| Formula | Symmetry | System | Functional | Remark | Result | experimental value |
|---|---|---|---|---|---|---|
| IrRhAu$_{4}$Zn$_{10}$ | No. 65 | - | PET-OMAD-S (machine-learned potential) | - | bulk modulus 141 GPa | - |
| Pd | Fm-3m | V substituting for Pd, 1 in 27 | r2SCAN | - | density of states within about 0.4 eV of the Fermi level 1.460 states/eV per atom | - |
| SrSn$_{2}$Te$_{3}$ | No. 164 | - | PBEsol | - | lowest optical phonon at the zone centre (negative if imaginary) 49.32 cm⁻¹ | - |
| YScGe$_{2}$ | No. 26 | V$_\text{Ge}$[0] (next to 2 Ge, 3 Sc and 4 Y), 32-atom cell, from the pure elements | HSE06 | doubtful: it includes the strain energy of another functional's geometry | formation energy 2.31 eV | - |
| (110)-oriented TiRh$_{2}$Al$_{3}$ surface | No. 123 | 4.2 Å film | r²SCAN+SOC | - | density of states within about 0.2 eV of the Fermi level 0.729 states/eV per atom | - |
| Sr$_{2}$ZnWO$_{6}$ (strontium zinc tungstate) | No. 87 | (100) facet, 5.5 Å film | HSE12s | - | electron affinity 1.40 eV | - |
| ordered InAs$_{0.25}$Sb$_{0.75}$ | No. 121 | - | B3PW91 | - | calculated widest gap near the Fermi level 0.729 eV; calculated gap between filled and empty levels 0.729 eV | - |
| Hf$_{5}$Ti$_{2}$C$_{7}$ | No. 2 | B$_\text{C}$ (site 2 of 4), 1 in 14 | r2SCAN | - | density of states within about 0.4 eV of the Fermi level 0.161 states/eV per atom | - |
| K$_{2}$SrZn$_{2}$Se$_{3}$S | No. 8 | - | HSE06 | - | formation energy -1.33 eV/atom | - |
| Pd$_{3}$CuSe$_{6}$ | No. 146 | Cl$_\text{Se}$ (site 1 of 2), 1 in 24 | r2SCAN | - | substitution energy -0.38 eV | - |
| Pd$_{5}$InGe | No. 123 | - | r²SCAN+SOC | - | density of states within about 0.4 eV of the Fermi level 0.357 states/eV per atom | - |
| ZrReSe$_{4}$ | - | In$_\text{Re}$ in a sheet, 1 in 6 | PBEsol | - | substitution energy 0.30 eV | - |
| MoFe$_{4}$ | No. 139 | - | PBEsol+SOC | - | magnetic moment 1.73 μB/atom | - |
| Sr$_{4}$BiTe$_{3}$ | No. 221 | Te$_\text{Sr}$[0] (next to 2 Bi and 4 Te), 32-atom cell, from the pure elements | TM | doubtful: it includes the strain energy of another functional's geometry | formation energy 3.44 eV | - |
| MnB$_{4}$ (manganese tetraboride) | - | (010)-oriented film, about 11 Å thick, with C for the outermost B | r2SCAN | - | calculated band gap 0.00 eV | - |
| Li$_{3}$OsO$_{4}$ | No. 12 | - | HSE06 | not the ground state; doubtful: it includes the strain energy of another functional's geometry | formation energy -1.62 eV/atom | - |
| RbErO$_{2}$ | No. 166 | - | MS1 | - | magnetic moment 0.75 μB/atom | - |
| (11$\bar{2}$0)-oriented ordered Mg$_{0.2}$Zn$_{0.8}$S$_{0.6}$Te$_{0.4}$ surface | No. 160 | 4.0 Å film | HSE06 | - | electron affinity 2.77 eV | - |
| ordered Hf$_{0.5}$Zr$_{0.5}$Sb$_{0.5}$As$_{0.5}$ | No. 164 | - | r²SCAN+SOC | - | density of states within about 0.4 eV of the Fermi level 0.291 states/eV per atom | - |
| Ba$_{2}$CuF$_{6}$ | No. 64 | V$_\text{Cu}$[0], 36-atom cell, from the pure elements | r2SCAN | doubtful | formation energy 3.80 eV | - |
| galena (lead sulphide) | - | I$_\text{S}$, 1 in 16 | HSE06 | - | calculated widest gap near the Fermi level 0.743 eV; calculated gap between filled and empty levels 0.000 eV | undoped PbS (NaCl type, Fm-3m): band gap = 0.42 eV (300 K, direct) |
| cubic pyrochlore scandium pyrogermanate | - | - | r²SCAN0 | - | calculated band gap 6.75 eV | - |
| K$_{2}$H$_{2}$FeOF$_{5}$ | No. 15 | Ca$_\text{K}$, 1 in 8 | r2SCAN | - | net spin moment of the cell 19 μB; largest spin moment on one atom 4.064 μB | - |
| SrMgAg$_{5}$ | No. 119 | - | r²SCAN+SOC | - | density of states within about 0.2 eV of the Fermi level 0.369 states/eV per atom | - |